r²SCAN gives a Ga atom (bonded to 5 O at 1.84 to 2.22 Å) in amorphous In-Ga-Zn oxide (In:Ga:Zn = 1:4:1) (defect-free, quenched sample 4) (remark: such values missed their lab check; a learned potential made the glass) a C_Q (e²qQ/h) of ⁷¹Ga of -6.5 MHz and a quadrupolar asymmetry parameter ηQ of 0.84.
HSE06 on r2SCAN geometries predicts that a Ga atom (bonded to 4 O; to 5 O without the defect; 2.36 Å from the defect) at an O vacancy holding two H (charge 0; as two H on metals; the missing O was bonded to 1 In and 2 Ga; nearest metals Ga at 2.0 Å, In at 2.0 Å, Ga at 2.4 Å, Ga at 3.0 Å and Ga at 3.2 Å) in In-Ga-O in the amorphous phase (In:Ga at. ratio 1:5) (remark: such values missed their lab check; a learned potential made the glass) has a C_Q (e²qQ/h) of ⁷¹Ga of 42.8 MHz.